Calculated properties

When an In atom (neighbours O at 2.06, 2.07, 2.20 and 2.24 Å; nearest metal In at 2.98 Å; 1.99 Å from the defect) at an O vacancy holding one H (charge 0; as H on metal; the missing O was bonded to 4 In; nearest metals In at 1.9 Å, In at 2.0 Å, In at 2.5 Å, In at 2.9 Å and In at 4.1 Å) in amorphous In-Ga-Zn-O (In:Ga:Zn = 10:1:1) is calculated with r²SCAN (remark: not checked against measurements; a learned potential made the glass; it may ionize in a larger cell; this method's Ga and In couplings were 30 to 70% too small in two measured radicals; the isotropic part lacks core polarization; this form is never the stable one in HSE06), the isotropic hyperfine interaction with the indium-115 nucleus is 1664 MHz, the A_min(¹¹⁵In) (hyperfine principal value of smallest magnitude) is 1610 MHz, the ¹¹⁵In A-tensor principal value (middle by absolute value) is 1620 MHz and the A_max(¹¹⁵In) (hyperfine principal value of largest magnitude) is 1761 MHz. We ran LAK on r²SCAN geometries on an In atom (neighbours O at 2.13, 2.17, 2.19, 2.29, 2.35 and 2.44 Å; nearest metal Zn at 3.07 Å; 3.6 Å from the defect) at an O vacancy holding one H (charge 0; as H on metal; the missing O was bonded to 1 In, 1 Ga and 2 Zn; nearest metals Zn at 1.8 Å, Ga at 1.9 Å, Zn at 2.1 Å, In at 2.6 Å and Zn at 3.3 Å) in amorphous In-Ga-Zn-O (In:Ga:Zn = 4:2:3) (remark: not checked against measurements; a learned potential made the glass; it may ionize in a larger cell; the isotropic part lacks core polarization; this form is never the stable one in HSE06) and found that its isotropic hyperfine interaction with the indium-115 nucleus is 157 MHz, its A_min(¹¹⁵In) (hyperfine principal value of smallest magnitude) is 154 MHz, its ¹¹⁵In A-tensor principal value (middle by absolute value) is 155 MHz and its A_max(¹¹⁵In) (hyperfine principal value of largest magnitude) is 162 MHz. We ran HSE06 on r²SCAN geometries on an In atom (neighbours O at 2.13, 2.13, 2.21, 2.22, 2.28 and 2.30 Å; nearest metal Zn at 2.87 Å; 4.97 Å from the defect) at an O vacancy with one H 2.0 Å away (charge 0; as H on metal; the missing O was bonded to 1 In, 1 Ga and 1 Zn; the metals nearest to the vacant site are Ga at 1.7 Å, In at 2.3 Å, Zn at 2.6 Å, Zn at 2.9 Å and Ga at 3.4 Å) in amorphous In-Ga-Zn-O (In:Ga:Zn = 2:1:1) (remark: not checked against measurements; a learned potential made the glass; this method's Ga and In couplings were 30 to 70% too small in two measured radicals; the isotropic part lacks core polarization; this form is never the stable one in HSE06) and found that its isotropic hyperfine interaction with the indium-115 nucleus is 79.4 MHz, its A_min(¹¹⁵In) (hyperfine principal value of smallest magnitude) is 76.6 MHz, its ¹¹⁵In A-tensor principal value (middle by absolute value) is 77.0 MHz and its A_max(¹¹⁵In) (hyperfine principal value of largest magnitude) is 84.5 MHz. When an In atom (neighbours O at 2.08, 2.12, 2.22, 2.26 and 2.34 Å; nearest metal Ga at 2.98 Å; 3.16 Å from the defect) at an O vacancy holding one H (charge 0; as H on metal; the missing O was bonded to 2 In and 1 Ga; nearest metals Ga at 2.0 Å, In at 2.1 Å, In at 2.2 Å, In at 3.2 Å and Zn at 3.3 Å) in amorphous In-Ga-Zn oxide (In:Ga:Zn = 1:2:1) is calculated with r²SCAN (remark: not checked against measurements; a learned potential made the glass; it may ionize in a larger cell; this method's Ga and In couplings were 30 to 70% too small in two measured radicals; the isotropic part lacks core polarization; this form is never the stable one in HSE06), the isotropic hyperfine interaction with the indium-115 nucleus is 1149 MHz, the A_min(¹¹⁵In) (hyperfine principal value of smallest magnitude) is 1129 MHz, the ¹¹⁵In A-tensor principal value (middle by absolute value) is 1129 MHz and the A_max(¹¹⁵In) (hyperfine principal value of largest magnitude) is 1188 MHz. We ran r²SCAN on an In atom (neighbours O at 2.08, 2.10, 2.13 and 2.23 Å; H at 1.89 Å; nearest metal In at 3.15 Å; 1.89 Å from the defect) at an O vacancy holding one H (charge 0; as H on metal; the missing O was bonded to 2 In and 1 Ga; nearest metals Ga at 2.0 Å, In at 2.0 Å, In at 2.1 Å, In at 3.7 Å and Ga at 3.7 Å) in amorphous ternary oxide containing indium and gallium in a mole ratio of 1 to 1 (remark: not checked against measurements; a learned potential made the glass; it may ionize in a larger cell; this method's Ga and In couplings were 30 to 70% too small in two measured radicals; the isotropic part lacks core polarization; this form is never the stable one in HSE06) and found that its isotropic hyperfine interaction with the indium-115 nucleus is -81.0 MHz, its A_min(¹¹⁵In) (hyperfine principal value of smallest magnitude) is -54.0 MHz, its ¹¹⁵In A-tensor principal value (middle by absolute value) is -92.0 MHz and its A_max(¹¹⁵In) (hyperfine principal value of largest magnitude) is -96.0 MHz. When an In atom (neighbours O at 2.02, 2.11, 2.16 and 2.30 Å; H at 2.37 Å; nearest metal Zn at 2.80 Å; 2.32 Å from the defect) at an O vacancy holding one H (charge 0; as H on metal; the missing O was bonded to 3 In; nearest metals In at 2.2 Å, In at 2.3 Å, In at 2.4 Å, Zn at 3.2 Å and In at 3.7 Å) in InGaZnO₄ (amorphous, low density, 4.75 g/cm³) is calculated with r²SCAN (remark: not checked against measurements; a learned potential made the glass; it may ionize in a larger cell; this method's Ga and In couplings were 30 to 70% too small in two measured radicals; the isotropic part lacks core polarization; this form is never the stable one in HSE06), the isotropic hyperfine interaction with the indium-115 nucleus is 448 MHz, the A_min(¹¹⁵In) (hyperfine principal value of smallest magnitude) is 406 MHz, the ¹¹⁵In A-tensor principal value (middle by absolute value) is 412 MHz and the A_max(¹¹⁵In) (hyperfine principal value of largest magnitude) is 526 MHz. We ran HSE06 on r²SCAN geometries on an In atom (neighbours O at 2.10, 2.16, 2.19, 2.20 and 2.23 Å; nearest metal Zn at 2.95 Å; 2.63 Å from the defect) at an O vacancy with one H 3.9 Å away (charge 0; as H on metal; the missing O was bonded to 1 In and 3 Zn; the metals nearest to the vacant site are In at 1.9 Å, Zn at 1.9 Å, In at 2.4 Å, In at 2.6 Å and Zn at 3.2 Å) in amorphous ternary oxide containing indium and zinc in a mole ratio of 1 to 2 (remark: not checked against measurements; a learned potential made the glass; it may ionize in a larger cell; this method's Ga and In couplings were 30 to 70% too small in two measured radicals; the isotropic part lacks core polarization; this form is never the stable one in HSE06) and found that its isotropic hyperfine interaction with the indium-115 nucleus is 51.8 MHz, its A_min(¹¹⁵In) (hyperfine principal value of smallest magnitude) is 48.1 MHz, its ¹¹⁵In A-tensor principal value (middle by absolute value) is 48.7 MHz and its A_max(¹¹⁵In) (hyperfine principal value of largest magnitude) is 58.6 MHz. When an In atom (neighbours O at 2.02, 2.04, 2.29, 2.30 and 2.31 Å; nearest metal Zn at 3.11 Å; 5.12 Å from the defect) at an O vacancy with one H 2.7 Å away (charge 0; as H on metal; the missing O was bonded to 3 In; the metals nearest to the vacant site are In at 1.7 Å, Zn at 2.4 Å, In at 2.5 Å, Zn at 2.5 Å and Zn at 3.2 Å) in amorphous In-Zn oxide (In:Zn = 2:1) is calculated with LAK on r²SCAN geometries (remark: not checked against measurements; a learned potential made the glass; the structure isn't a minimum in HSE06; it may ionize in a larger cell; the isotropic part lacks core polarization; this form is never the stable one in HSE06), the isotropic hyperfine interaction with the indium-115 nucleus is 17.2 MHz, the A_min(¹¹⁵In) (hyperfine principal value of smallest magnitude) is 16.7 MHz, the ¹¹⁵In A-tensor principal value (middle by absolute value) is 16.9 MHz and the A_max(¹¹⁵In) (hyperfine principal value of largest magnitude) is 17.9 MHz. When an In atom (neighbours O at 2.04, 2.08, 2.08 and 2.18 Å; H at 2.43 Å; nearest metal In at 2.99 Å; 2.21 Å from the defect) at an O vacancy holding one H (charge 0; as H on metal; the missing O was bonded to 3 In; nearest metals In at 2.1 Å, In at 2.1 Å, In at 2.2 Å, In at 3.1 Å and Zn at 3.5 Å) in amorphous ternary oxide containing indium and zinc in a mole ratio of 5 to 1 is calculated with LAK on r²SCAN geometries (remark: not checked against measurements; a learned potential made the glass; the structure isn't a minimum in HSE06; it may ionize in a larger cell; the isotropic part lacks core polarization; this form is never the stable one in HSE06), the isotropic hyperfine interaction with the indium-115 nucleus is 653 MHz, the A_min(¹¹⁵In) (hyperfine principal value of smallest magnitude) is 612 MHz, the ¹¹⁵In A-tensor principal value (middle by absolute value) is 616 MHz and the A_max(¹¹⁵In) (hyperfine principal value of largest magnitude) is 733 MHz. When an In atom (neighbours O at 2.10, 2.11, 2.12, 2.14 and 2.36 Å; nearest metal Ga at 3.22 Å; 4.22 Å from the defect) at an O vacancy with one H 3.6 Å away (charge 0; as H on metal; the missing O was bonded to 1 In, 1 Ga and 2 Zn; the metals nearest to the vacant site are In at 2.0 Å, In at 2.0 Å, Zn at 2.1 Å, Ga at 2.6 Å and Zn at 3.3 Å) in amorphous In-Ga-Zn-O (In:Ga:Zn = 1:1:2) is calculated with HSE06 on r²SCAN geometries (remark: not checked against measurements; a learned potential made the glass; it may ionize in a larger cell; this method's Ga and In couplings were 30 to 70% too small in two measured radicals; the isotropic part lacks core polarization; this form is never the stable one in HSE06), the isotropic hyperfine interaction with the indium-115 nucleus is 156 MHz, the A_min(¹¹⁵In) (hyperfine principal value of smallest magnitude) is 154 MHz, the ¹¹⁵In A-tensor principal value (middle by absolute value) is 154 MHz and the A_max(¹¹⁵In) (hyperfine principal value of largest magnitude) is 160 MHz. We ran LAK on r²SCAN geometries on an In atom (neighbours O at 2.03, 2.06, 2.10 and 2.13 Å; nearest metal Zn at 2.96 Å; 4.64 Å from the defect) at an O vacancy holding one H (charge 0; as H on metal; the missing O was bonded to 1 Ga and 3 Zn; nearest metals Zn at 1.6 Å, Ga at 1.8 Å, Zn at 2.2 Å, Zn at 2.7 Å and Zn at 3.5 Å) in amorphous In-Ga-Zn oxide (In:Ga:Zn = 1:3:6) (remark: not checked against measurements; a learned potential made the glass; the isotropic part lacks core polarization; this form is never the stable one in HSE06) and found that its isotropic hyperfine interaction with the indium-115 nucleus is 178 MHz, its A_min(¹¹⁵In) (hyperfine principal value of smallest magnitude) is 174 MHz, its ¹¹⁵In A-tensor principal value (middle by absolute value) is 175 MHz and its A_max(¹¹⁵In) (hyperfine principal value of largest magnitude) is 185 MHz.